Calculations on Li$_{2}$PtH$_{2}$ (lithium platinum hydride) (space group Immm) with DFT-r2SCAN yield a number of 5d electrons per platinum atom in filled states of 9.2, an E$_{F}$-referenced center of mass of the occupied Pt 5d partial DOS of -3.51 eV, a number of 1s electrons per hydrogen atom in filled states of 1.3 and an E$_{F}$-referenced center of mass of the occupied H 1s partial DOS of -5.86 eV.